First-principles data

compound; space group; method; enthalpy of mixing ΔH_mix from the F-43m end members AlAs and AlN [meV atom⁻¹]
Al4As3N; P-43m; DFT (LDA); 225.0